Calculated properties

crystal & space group & theory & rigidity modulus [GPa] & Young's modulus [GPa] & Poisson ratio & crystallographic density D$_{x}$ [g/cm³] & bulk modulus of elasticity [GPa] & universal elastic anisotropy index \\
\hline
CuScTe$_{2}$ & C2/m & r2SCAN+rVV10 & 28.2 & 71.3 & 0.26 & 6.04 & 49.6 & 0.37 \\